Calculated properties

Within r²SCAN+rVV10, a single Mo adatom on Mo(110), with half a layer of O in threefold hollows (2×1) is found to have a minimum adatom–O distance at the TS of the lowest-barrier hop of 2.02 Å, a Δz from the clean surface's topmost atom, at the saddle point of the hop with the lowest activation energy of 0.84 Å, a Bader charge at the transition state of the lowest-barrier hop of 0.83 e and an absolute value of the Hirshfeld-projected spin moment on the adatom, easiest-hop TS of 1.71 μB.

a single Cu adatom on bare rutile TiO2(110) was studied in r²SCAN+rVV10 (remark: may depend on the cell and k-mesh; depends on the slab's thickness), where its d(ad–O), shortest, most stable site equals 1.84 Å, its vertical adatom height in the most favourable adsorption site, referenced to the clean surface's outermost atom equals 1.10 Å, its net Bader charge at the lowest-energy adsorption site equals 0.78 e and its Hirshfeld spin moment (absolute value) of the adsorbed atom at its global-minimum adsorption site equals 0.00 μB.

Within rev-vdW-DF2, an individual Cu atom on an uncovered RuO₂(110) substrate is found to have a d(ad–O), shortest, most stable site of 1.86 Å, a vertical adatom height in the most favourable adsorption site, referenced to the clean surface's outermost atom of 0.99 Å, a net Bader charge at the lowest-energy adsorption site of 0.49 e and a Hirshfeld spin moment (absolute value) of the adsorbed atom at its global-minimum adsorption site of 0.00 μB.

Within r²SCAN+rVV10, an individual Mo atom on an uncovered MgO(100) substrate is found to have a d(ad–O), shortest, most stable site of 2.47 Å, a vertical adatom height in the most favourable adsorption site, referenced to the clean surface's outermost atom of 2.51 Å, a net Bader charge at the lowest-energy adsorption site of -0.03 e and a Hirshfeld spin moment (absolute value) of the adsorbed atom at its global-minimum adsorption site of 5.46 μB.

Within r²SCAN+rVV10, an adsorbed Au monomer on TiN(111) precovered with one monolayer of O in the positions of the next N atoms (remark: an idealized termination) is found to have a minimum adatom–O distance at the TS of the lowest-barrier hop of 2.37 Å, a Δz from the clean surface's topmost atom, at the saddle point of the hop with the lowest activation energy of 2.01 Å, a Bader charge at the transition state of the lowest-barrier hop of 0.10 e and an absolute value of the Hirshfeld-projected spin moment on the adatom, easiest-hop TS of 0.62 μB.